Calculated properties

P substituting for Se in Sc2Se in P-3m1 (1 in 9) was studied in HSE, where its substitutional energy equals 0.36 eV. Within HSE, cubic RhPdCuIn in #216 is found to have a D(E) averaged from about 0.4 eV below to about 0.4 eV above EF of 0.185 states/eV per atom, a polycrystalline shear modulus in the Voigt-Reuss-Hill approximation of 61.91 GPa, an aggregate Young's modulus Y (VRH) of 164.7 GPa, an elastic stiffness constant C11 of 208.7 GPa, an elastic stiffness constant C12 of 138.2 GPa and an elastic stiffness constant C44 of 90.21 GPa. Within r²SCAN, neutral antisite Ga on the Cu sublattice (site 1 of 4) in monoclinic Cu4GaTe5 in #8 (30-atom cell, from the pure elements) is found to have an E_f of -0.81 eV. Within HSE, a neutral La monovacancy (next to 5 Al, 4 Au and 2 La) in monoclinic La3AuAl3 in #12 (42-atom cell) is found to have a D(E) averaged from about 0.4 eV below to about 0.4 eV above EF of 0.541 states/eV per atom.